| Compound | Symmetry | System | experiment | Method | Remark | Result |
|---|---|---|---|---|---|---|
| cubic Ga1 Nb6 Ta1 (312) surface | Pm-3, #200 | - | - | r2SCAN | - | E_surf 2.53 J/m² |
| monoclinic B2 S4 Sr1 | P21/c, #14 | - | - | HSE06 with spin-orbit coupling where it matters, averaged at 300 K, over all directions | - | average effective mass of holes with the HSE06 hybrid functional 1.57 m_0 |
| triclinic copper(II) hexafluorotitanate | P-1, #2 | - | - | r2SCAN+rVV10 | - | bulk modulus K 34 GPa |
| MgZn2-type YRe2 | - | spin polarisation off | - | r2SCAN | - | shear modulus 53.2 GPa; Young's modulus E 147 GPa |
| orthorhombic Mg2 O5 Te1 | Cmcm, #63 | - | - | r2SCAN+U, scaled to measurement | relaxed in a mixed state, so perhaps too high | Mn²⁺ emission energy (r2SCAN+U) 1.93 eV |
| orthorhombic B2 Pu1 Ru1 | Pnma, #62 | - | - | r2SCAN | - | bulk modulus K 195 GPa |
| hexagonal tricopper silicide | P63/mmc, #194 | O in an interstitial position | - | r2SCAN | - | binding energy for single-O insertion 0.85 eV; volume occupied by a single inserted O atom 12.4 Å3; M_tot(host cell + one O atom) − M_tot(host cell) 0.00 Bohr magnetons |
| orthorhombic Ag4 Ba2 Cd5 | Fmmm, #69 | - | - | r2SCAN | - | shear modulus 16 GPa; Young's modulus E 43 GPa |
| orthorhombic Ag1 Cd1 Sr2 | Amm2, #38 | - | - | r2SCAN | - | shear modulus 11 GPa; Young's modulus E 29 GPa |
| Bi15Sc16MoS48 | R3 | - | - | r2SCAN | - | cell volume per atom 23.7 Å^3/atom |
| hexagonal Al3 Ge2 Mg3 Pt1 | P-62m, #189 | compare: mixture | - | BEEF-vdW | - | BEEF-vdW formation energy -0.407 eV atom⁻¹; BEEF-vdW ensemble spread in E_form 0.135 eV atom⁻¹; ensemble spread of the energy of decomposition into competing phases 59 meV per atom; fraction of the ensemble in which it is lower in energy than the mixture of competing phases 62 % |
| orthorhombic Au1 P3 Pr2 (112) surface | Pnma, #62 | - | - | r2SCAN | perhaps lowered by a distortion | E_surf 0.92 J/m² |
| monoclinic Ag1 Ga1 S1 Te1 | Cc, #9 | substitutional Ni on the Ga site | - | the study of a defect (r2SCAN+rVV10, against HSE06's band edges) | - | mid-gap defect formation energy in the most favourable chemical-potential limit 0.79 eV |
| FeSi2 | P4/mmm | - | FeSi2 (Cmce): Young's modulus = 205 GPa | r2SCAN | - | shear modulus 140 GPa; Young's modulus E 340 GPa |
| trigonal Ba24 Cr1 O72 Te15 | P3m1, #156 | - | - | HSE06 | - | computed band-gap energy 3.14 eV |
| tetragonal Ba3 Nb2 S7 | I4/mmm, #139 | - | - | r2SCAN+rVV10 | - | bulk modulus K 77 GPa |